monoclinic La2Ru2CGe2 [C2/m], point defect Ca_La, 1 in every 8 substituted by GGA-PBEsol => D(E) averaged from about 0.4 eV below to about 0.4 eV above E_F 0.503 states/eV per atom
tetragonal CaPd2In7(100) slab [I4/mmm], thickness t = 6.9 Å by HSE => vacuum work function 3.91 eV